We ran RPBE on SnIn3 [No. 139] (remark: doubtful: it includes the strain energy of another functional's geometry) and found that its alloy formation energy referenced to the I4/mmm phases of indium and tin is 3.238 meV atom⁻¹.
We ran RPBE on SnIn [No. 123] (remark: doubtful: it includes the strain energy of another functional's geometry) and found that its alloy formation energy referenced to the I4/mmm phases of indium and tin is 2.603 meV atom⁻¹.